Q: What does r2SCAN give for Np2Ir3Ga [P63/mmc]?
A: The highest magnetic moment on any atom is 3.34 μB, the saturation magnetisation μ_0M_s is 0.00 T, the magnitude of the spin polarization at the Fermi level is 0.00 % and the FM stabilisation energy against the most favourable competing order is -49 meV per magnetic atom.

Task: estimate the r²SCAN+rVV10 result for Y7Cu2Te2 [Imm2] (remark: the magnetic order is undecided).
Answer: highest magnetic moment on any atom 0.16 μB, saturation magnetisation μ_0M_s 0.00 T, magnitude of the spin polarization at the Fermi level 0.00 % and FM stabilisation energy against the most favourable competing order -1 meV per magnetic atom